Simulation summary

## Y3Sc2AlN6 [C2/m], (010) surface, 9.8 Å film
r2SCAN+rVV10 results
theoretical smallest direct gap: 1.301 eV

## Nb3Ni2 [I4/mmm], (110) surface, 4.5 Å film
hybrid DFT (HSE06) results
remark: doubtful: it includes the strain energy of another functional's geometry
surface energy σ: 2.16 J m-2

## SrZnSb2 [P4/nmm], K-on-Sr substitution, 1 in 8
optB88-vdW results
density of electronic states g(E) within roughly 0.4 eV on either side of the Fermi level: 0.231 states/eV per atom

## AgCu2PS4 [Pmn2_1], Se-on-S substitution (site 1 of 3), 1 in 16
r2SCAN+D3(BJ)-ATM results
theoretical largest energy gap near the Fermi level: 1.480 eV
theoretical E_LUMO − E_HOMO: 1.480 eV

## Ti2Te2P [R-3m]
DFT-LDA results
remark: doubtful: it includes the strain energy of another functional's geometry
ΔH_f: -0.98 eV atom⁻¹

## ordered In0.5Ga1.5NSb [C2], Cd-on-In substitution, 1 in 4
DFT (r2SCAN) results
substitutional energy: 0.62 eV

## Zr2CoS4 [Cm]
PBEsol+DMFT results
max. long-lived d moment (PM state): 0.633 Bohr magnetons
maximum instantaneous local moment of a d shell: 1.520 Bohr magnetons
quasi-particle mass in units of the bare band mass: 1.756

## CaBiO2Cl [P2_1/m], (001) surface, 14.9 Å film
DFT (PBEsol) results
ionization energy: 4.80 eV

## Sn3PbF12 [P4/mmm]
vdW-DF results
remark: doubtful: the cell's symmetry or starting geometry may have kept it from a lower structure
theoretical energy band gap: 0.86 eV

## YAgAl4Ge2 [R-3m], (11-20) surface, 6.3 Å film
hybrid DFT (HSE06) results
remark: doubtful
theoretical energy band gap: 0.26 eV

## In4AsNSb2 [Pm]
hybrid DFT (HSE06) results
theoretical energy band gap: 0.00 eV

## V [Fd-3m], (001) surface, 4.6 Å film
DFT (r2SCAN) results
average distance from each atom to its closest neighbor: 2.264 Å
vertical distance between the film's topmost and bottommost nuclei: 3.271 Å
shortest interatomic distance: 2.021 Å